Computed values

1. Cu2WS4 (copper tungsten sulfide), As replacing S (AsS) in a sheet, 6.25% As: DFT (PBEsol) (remark: doubtful) E_vac − E_VBM 5.56 eV
2. ilmenite-type ZnGeO3 [R-3], (11-20) surface, 7.6 Å film: DFT (LDA) (remark: doubtful: it includes the strain energy of another functional's geometry) surface energy σ 1.61 J/m²